DFT (r2SCAN) predicts that a stack of monoclinic HfO2(010) between TiN(001) electrodes with 3.7 more O per nm² (remark: one small model of the interface) has a number of Bader electrons gained by the electrode per interface area of -4.36 per nm².

r2SCAN+rVV10 gives one NO molecule on free-standing monolayer h-BN with a four-atom hole (one N and its three neighbours) whose 6 rim atoms are replaced by O (remark: r2SCAN+rVV10 missed its lab check on the few such cases measured) an energy relative to the free gas (at the transition state for passing through) of 0.42 eV, an adsorption energy (in its physisorption well on the way in, negative if bound) of -0.195 eV and an adsorption energy (in its physisorption well on the way out, negative if bound) of -0.107 eV.

r2SCAN + spin-orbit coupling predicts that Zr5AlSb3 in P63/mcm (r2SCAN structure) has a ballistic conductance per area (across the (0001) plane) of 0.227 ×10¹⁵ S/m², a ballistic conductance per area (across the (10-10) plane) of 0.198 ×10¹⁵ S/m², a ballistic conductance per area (across the (11-20) plane) of 0.197 ×10¹⁵ S/m² and a ballistic conductance per area (across the (10-11) plane) of 0.221 ×10¹⁵ S/m².

PBEsol on HSE06 geometries predicts that the vacancy-La pair (Vac$_{\mathrm{O}}$–La$_{\mathrm{Hf}}$) in m-HfO$_{2}$ (charge +2, spin 1/2, on the O site with 3 Hf at a mean 2.08 Å, about C1 symmetry, nucleus: Hf with 7 O at 2.04 to 2.21 Å, 2.19 Å from the atom with the most spin) has a net spin on the atom (in its Voronoi cell) of -0.009 electrons.

r2SCAN-D4//rev-vdW-DF2 gives the sublimation 1/2 Al2(dmae)2(Me)4(s) → AlC6H16NO(g) (molecular crystal, space group Pccn, 4 formula units per primitive cell, hypothetical packing copied from the In analogue) (remark: the same calculation in rev-vdW-DF2 missed its lab check on differences between like compounds) a static sublimation energy (no vibrations) of 131.3 kJ/mol and a sublimation enthalpy at 298 K of 125.4 kJ/mol.

PBE0-D3(BJ) gives gaseous HCN a dipole moment of 3.04 D, a HOMO energy of -10.45 eV, a calculated HOMO-LUMO gap of 10.36 eV, a zero-point energy of 43.2 kJ/mol and a standard entropy at 298 K of 201 J/(mol K).

PBE0-D3(BJ)//ωB97X-D3(BJ) gives CH$_{2}$F⁻ formation from CHF$_{2}$CF$_{2}$CH$_{2}$F by gas-phase DEA with loss of neutral CHF$_{2}$CF$_{2}$ (parent molecule: 1,1,2,2,3-pentafluoropropane) (remark: not checked against measurements) a thermochemical threshold energy at 0 K of 3.81 eV.

r2SCAN with half a core hole gives an O atom (of a hydroxyl; neighbours Ga at 1.88 Å (which has 4 O), Zn at 1.97 Å (4 O), Zn at 2.39 Å (5 O); H at 0.981 Å; 0.98 Å from the defect) at interstitial H (charge +1; as a hydroxyl; nearest metals Ga at 2.3 Å, Zn at 2.4 Å, Zn at 2.7 Å, Zn at 2.7 Å and Ga at 3.2 Å) in amorphous phase of In-Ga-Zn-O with 1:3:2 cation stoichiometry (broadened by 1 eV, energy scale aligned to the experimental peak of ZnO) (remark: not checked against measurements; a learned potential made the glass) a peak cross-section of the O K-edge absorption (1st of 2 peaks) of 1.85 Mb and a peak cross-section of the O K-edge absorption (2nd of 2 peaks) of 0.72 Mb.

LAK + defect scattering theory predicts that a substitutional Zr atom in W in Im$\bar{3}$m (remark: spin-orbit coupling would change it) has a residual resistivity in the dilute limit of 2.31 μΩ cm per at.%.

DFT (LDA) predicts that a rutile TiO$_{2}$ supercell (8 formula units) containing 1 oxygen vacancy and 2 Ga substituting for Ti (lowest-energy configuration found, (110) film under +2% biaxial strain, space group P1, ideal rutile axes with a ≤ b) (remark: not checked against measurements; for one orientation of the dopants) has a lattice constant a of 4.561 Å, a lattice constant b of 4.568 Å, a lattice constant c of 3.005 Å, a volume per formula unit of 31.30 Å³ and a largest deviation of a cell angle from 90° of 0.2 degrees.

r2SCAN ΔSCF on HSE06 geometries gives an O atom (bonded to 2 Hf at 1.92 to 1.93 Å with an angle of 139°; 2.3 Å from the defect's centre; 0.3 Å into the monoclinic HfO2 from the interface) at interstitial H (charge -1; 1.2 Å into the monoclinic HfO2 from the interface) in a stack of monoclinic HfO2(001) on amorphous SiO2 (remark: atoms' shifts narrowly missed their lab check; one small model of the interface) a core-level O 1s binding-energy shift (relative to the mean line inside the monoclinic HfO2 without the defect) of -1.11 eV.

DFT (LDA) predicts that Mg-substituted polar orthorhombic Hf$_{0.5}$Zr$_{0.5}$O$_{2}$ with Mg on 3.12% of cation sites and 1.56% of the O sites vacant to compensate it ((111)-oriented film at -2% epitaxial strain, biaxial, one Zr$_{16}$Hf$_{15}$MgO$_{63}$ special quasirandom structure, uniform switching in which polar layers become spacers and vice versa) (remark: the same calculation in r2SCAN+rVV10 missed its lab check; real films switch at far lower fields) has an intrinsic coercive field from the path's steepest slope (forward) of 9.0 MV/cm and an intrinsic coercive field from the path's steepest slope (backward) of 6.1 MV/cm.

scalar-relativistic ωB97M-V predicts that the isolated neutral Be–Pd diatomic system (lowest state found, head-on (180° c.m. scattering), c.m. energies) (remark: not checked against measurements) has a distance of closest approach (at 1 eV) of 1.441 Å, a distance of closest approach (at 3 eV) of 1.353 Å, a distance of closest approach (at 10 eV) of 1.186 Å, a distance of closest approach (at 30 eV) of 0.993 Å, a distance of closest approach (at 100 eV) of 0.764 Å and a distance of closest approach (at 300 eV) of 0.549 Å.

rev-vdW-DF2 predicts that the band of the Si-B stretch of BH2 bonded to Si (mixed with the motion of the slab's own bonds; one mode per cell) at the reacting site after the step BH3(g) → BH2* + H* (at an adatom and the nearest rest atom (bare Si and bare Si)) on clean Si(111)-2×2 with adatoms (supercell cross-section 1.5 nm²) (remark: the product may have lower forms) has a mean length of the stretching bonds of 1.981 Å.

B2GP-PLYP-D3(BJ)//ωB97X-D3(BJ) gives the loss of H⁻ on electron attachment to an isolated C$_{2}$F$_{5}$CH=CH$_{2}$ molecule to leave neutral CF$_{3}$CF$_{2}$CHCH (parent molecule: 3,3,4,4,4-pentafluoro-1-butene) (remark: not checked against measurements) a thermochemical threshold energy at 0 K of 4.23 eV.

scalar-relativistic r2SCAN gives an isolated pair of neutral Cr and Ga atoms (lowest electronic state found, positive if the Ga end is positive) a dipole moment (1.2 Å apart) of -2.51 D, a dipole moment (1.3 Å apart) of -3.62 D, a dipole moment (1.4 Å apart) of -3.80 D, a dipole moment (1.5 Å apart) of -3.79 D, a dipole moment (1.6 Å apart) of -0.72 D and a dipole moment (1.8 Å apart) of -1.19 D.

r2SCAN + T-matrix and Boltzmann transport predicts that Co substituting for Ga in monoclinic Ga$_{2}$O$_{3}$ (oct. Ga site, uncharged, defect conc. 1E20/cm³) (remark: this method missed its lab check; the longest shear waves are probably too slow) has a mean phonon-defect scattering rate (1 THz) of 0.060 ns⁻¹.

transition-state theory on ωB97M-V//r2SCAN+rVV10 predicts that the reaction [C5H9O2]* + Mo(CO)6 → [C5H9O2]Mo(CO)5* + CO at a full inhibitor layer of pivalic acid (bound by tBuCOOH + OH* → C5H9O2* + H2O; 3.6 per nm²) on amorphous Al2O3 with 7.2 OH per nm² (1.11 nm² cell, gas at 10 Pa) (remark: not checked against measurements; one patch of a glass that a learned potential made; the slab has a lower form; with estimated vibrations) has a Arrhenius activation energy of the reaction from the adsorbed state (250 °C) of 1.65 eV, a log10 of the rate constant of the reaction from the adsorbed state in s⁻¹ (250 °C) of -3.6, a log10 of the reverse rate constant in s⁻¹ (250 °C) of 8.3 and a log10 of the reaction probability per collision (250 °C) of -17.2.

scalar-relativistic r2SCAN predicts that the isolated neutral K–Ni diatomic system (in the lowest electronic state located) has an energy of the next electron configuration found above the lowest (2.2 Å apart) of 0.22 eV.

ωB97M-V//ωB97X-D3(BJ) gives the gas-phase fragmentation of CH$_{2}$FCH=CH$_{2}$ into CH$_{2}$FCCH$_{2}$ and atomic hydrogen (parent molecule: 3-fluoropropene) (remark: not checked against measurements) a bond dissociation energy at 0 K of 4.64 eV.

DFT (LDA) predicts that polar orthorhombic (Pca21) Hf0.5Zr0.5O2 with Ti on 12.5% of the cation sites ((001) film at 0% biaxial strain, one quasi-random Hf14Zr14Ti4O64 cell, single domain, axis 1 the long one and 3 along the polarization as counted from fluorite) (remark: not checked against measurements) has an elastic constant C11 of 376 GPa, an elastic constant C22 of 397 GPa, an elastic constant C33 of 378 GPa, an elastic constant C23 of 128 GPa, an elastic constant C13 of 108 GPa and an elastic constant C12 of 148 GPa.

PBE0-D3(BJ) predicts that gaseous W(iPr)Cl5 has a dipole moment of 3.01 D, a HOMO energy of -7.87 eV, a calculated HOMO-LUMO gap of 3.39 eV, a zero-point energy of 263.2 kJ/mol, a standard entropy at 298 K of 498 J/(mol K) and a harmonic wavenumber of the strongest infrared band of 372 cm-1.

B2GP-PLYP-D3(BJ)//ωB97X-D3(BJ) gives the gas-phase dissociative electron attachment e⁻ + Si(OMe) → Si + OCH3⁻ (remark: not checked against measurements) a thermochemical threshold energy at 0 K of 3.04 eV.

r2SCAN + spin-orbit coupling gives ZrRhP in Pnma (after r2SCAN structural relaxation, unit cell with b < a < c) (remark: its Fermi surface is small, so slight doping could change this greatly) a product ρλ of resistivity and mean free path (constant mean free path, along a) of 177 ×10⁻¹⁶ Ω m², a product ρλ of resistivity and mean free path (constant mean free path, along b) of 171 ×10⁻¹⁶ Ω m², a product ρλ of resistivity and mean free path (constant mean free path, along c) of 162 ×10⁻¹⁶ Ω m² and a product ρλ of resistivity and mean free path (constant mean free path, from the conductivity's mean over directions) of 170 ×10⁻¹⁶ Ω m².